Calculated properties

When Ti2C (dititanium carbide) in Fd-3m (-1.5% (001) biaxial strain) is calculated with PET-OMat-S (machine-learned potential), the energy relative to the unstrained structure is 2.614 meV per atom and the ⟨σ∥⟩ (tension positive) is -2.184 GPa.
When hexagonal lanthanum oxysulfide (under biaxial strain of +2.4% in the (11-20) plane, other dimensions fixed) is calculated with optB88-vdW, the energy relative to the unstrained structure is 15.81 meV per atom and the ⟨σ∥⟩ (tension positive) is 5.038 GPa.
We ran SevenNet-0 (machine-learned potential) on TaNb2Ru3 in P4/mmm (-2.4% biaxial strain in the (100) plane) and found that its energy relative to the unstrained structure is 0.860 meV per atom and its ⟨σ∥⟩ (tension positive) is -0.303 GPa.
We ran GGA-PBE on NbAs (niobium arsenide) in I41md (+1.5% (100) biaxial strain) and found that its energy relative to the unstrained structure is 5.761 meV per atom and its ⟨σ∥⟩ (tension positive) is 3.449 GPa.
When rock-salt magnesium telluride (+1% strain applied along the [111] axis) is calculated with PET-OMAD-S+D3(BJ) (machine-learned potential), the energy relative to the unstrained structure is 0.502 meV per atom and the uniaxial stress (tension positive) is 0.667 GPa.
We ran r²SCAN on griceite (lithium fluoride) (+1% [001] uniaxial strain, lateral dimensions fixed) and found that its energy relative to the unstrained structure is -0.065 meV per atom and its uniaxial stress (tension positive) is 1.352 GPa.
When Cu2Pt in P-3m1 (under biaxial strain of +1.5% in the (0001) plane, other dimensions fixed) is calculated with PET-MAD-S 1.6 (machine-learned potential), the energy relative to the unstrained structure is 7.550 meV per atom and the ⟨σ∥⟩ (tension positive) is 5.910 GPa.
When Mg3Cu3As4 in P-43m (+3% biaxial strain in the (001) plane) is calculated with PET-OMat-S (machine-learned potential), the energy relative to the unstrained structure is 8.420 meV per atom and the ⟨σ∥⟩ (tension positive) is 2.262 GPa.
We ran PBE+D4 on CaB6 (calcium hexaboride) in Pm-3m (+0.8% (110) biaxial strain) (remark: doubtful: it includes the strain energy of another functional's geometry) and found that its energy relative to the unstrained structure is 2.871 meV per atom.
We ran vdW-DF-C09 on PtHfSe4 in C2/m (+2% (100) biaxial strain) and found that its energy relative to the unstrained structure is 5.910 meV per atom and its ⟨σ∥⟩ (tension positive) is 2.137 GPa.
When BaPbO3 (barium metaplumbate) in Imma (+1.6% (001) biaxial strain) is calculated with GGA-PBE (remark: doubtful), the energy relative to the unstrained structure is 4.050 meV per atom.
When α-tantalum hemicarbide (-1.5% (0001) biaxial strain) is calculated with DFT-LDA, the energy relative to the unstrained structure is 11.75 meV per atom and the ⟨σ∥⟩ (tension positive) is -9.601 GPa.